Simulation summary

1T-NbSe2 (P-3m1), -1.2% uniaxial strain along [1-100] / r2SCAN+rVV10+SOC / electronic DOS in a window of about ±0.2 eV centered on the Fermi energy 0.571 states/eV per atom / ⟨vF⟩ 4.714 10⁵ m/s
Sc4BiS3 (I4/mmm), +2% uniaxial strain along [110], other dimensions held / DFT (r2SCAN) / electronic DOS in a window of about ±0.2 eV centered on the Fermi energy 0.490 states/eV per atom / energy difference ΔE with respect to the unstrained lattice 3.417 meV per atom / applied uniaxial stress (σ > 0 for tension) 2.775 GPa
TaHf2Te6 (C2/m, monoclinic) / r2SCAN+D3(BJ)-ATM / cell volume per atom 30 Å³/atom
AlGaBSb3 (Cm, monoclinic) / PET-OMAD-S (machine-learned potential) / bulk modulus 61 GPa
ZrTiSi (P-62m) / SevenNet-l3i5 (machine-learned potential) / lowest ω_opt(Γ) (< 0 if imaginary) 123.1 cm-1
In2Au3PdCa2 (P3m1, trigonal), +2% biaxial strain parallel to (0001), zero out-of-plane strain / hybrid DFT (HSE06) / theoretical energy gap 0.0 eV
Sn2Ta2O7 (C2/m) / DFT-PBEsol / electron effective mass m* 1.30 m_e
Pt7Co2 (Fmmm, orthorhombic) / DFT-PBEsol / ΔHf -0.1 eV atom⁻¹
Cu4Sc3 (I4/mmm, tetragonal) / DFT-PBEsol / speed of sound (shear waves, polycrystal) 2.615 km/s / Debye temperature ΘD from the average sound velocity 346.2 K
MoRu6Co3 (P3m1), +2% biaxial strain in the (10-10) plane / hybrid DFT (HSE06) / magnetic moment 0.7 μB per atom
C6H4Se4 (P2_1/c, monoclinic) / r2SCAN+D3(BJ) / ΔHf 0.3 eV atom⁻¹
Ru3Cr (Pm-3m, cubic), uniaxial [001] strain of +0.8% / BEEF-vdW / electronic DOS in a window of about ±0.2 eV centered on the Fermi energy 1.159 states/eV per atom / ⟨vF⟩ 4.173 10⁵ m/s / energy difference ΔE with respect to the unstrained lattice 0.737 meV per atom / applied uniaxial stress (σ > 0 for tension) 2.095 GPa
Au2In3Sb5 (C2/m, monoclinic) / DFT (r2SCAN) / density ρ 8.569 g/cm³ / mean nearest-neighbour (NN) spacing 2.878 Å / a-axis length 14.04 Å / lattice constant b 4.158 Å / cell parameter along the c axis 10.33 Å / interaxial angle β in the conventional cell 120.0 °
Ag2LiPCl6 (R3, rhombohedral) / SevenNet-0+D3(BJ) (machine-learned potential) / cell volume per atom 31 Å³/atom
SnLi8 (I4/mmm, tetragonal) / DFT-PBEsol / cell volume per atom 19 Å³/atom
body-centered cubic V, uniaxial ε_[111] = +2.25%, ε⊥ = 0 / HISS / electronic DOS in a window of about ±0.2 eV centered on the Fermi energy 1.294 states/eV per atom / ⟨vF⟩ 5.175 10⁵ m/s / energy difference ΔE with respect to the unstrained lattice 2.169 meV per atom / applied uniaxial stress (σ > 0 for tension) 2.744 GPa
half-Heusler PtTiGe (F-43m, cubic), biaxial ε∥ = +1.2%, (110) plane / DFT-PBEsol / hole effective mass mh* harmonically averaged over directions 0.637 m_e / energy difference ΔE with respect to the unstrained lattice 3.852 meV per atom / mean biaxial stress (tension positive) 3.195 GPa
Nb3Ti3Ge2Si (P-62m, hexagonal) / mBEEF / optical reflectance for 589 nm light 62.71 % / 589 nm refractive index 3.122 / absorption index k at 589 nm 4.062 / 193 nm refractive index 1.860 / absorption index k at 193 nm 2.382
L-cysteine form I (C3H7NO2S) / r2SCAN+D3(BJ) (remark: doubtful) / hole effective mass mh* harmonically averaged over directions 9.131 m_e
Cu3Co5 (Pmm2), on the lattice of Rh3Co5 / DFT-PBEsol / mean nearest-neighbour (NN) spacing 2.467 Å / mean bond length between the Cu site and its 12 nearest neighbours 2.561 Å
alpha-As, uniaxial ε_[11-20] = +4.5%, ε⊥ = 0 / r2SCAN+rVV10 / energy difference ΔE with respect to the unstrained lattice 17.77 meV per atom / applied uniaxial stress (σ > 0 for tension) 5.724 GPa
Al4MgLa (F-43m, cubic) / DFT-PBEsol / cell volume per atom 21 Å³/atom
Ga6MoNb (P4/mmm, tetragonal), with the lattice vectors of NbMoAl6 / DFT (LDA) / theoretical energy gap 0.0 eV
CrCuBaF6 (C2, monoclinic) / hybrid DFT (HSE06) / highest spin magnetic moment among all atomic sites 2.871 μ_B / median photon energy hν for optical transitions 12.77 eV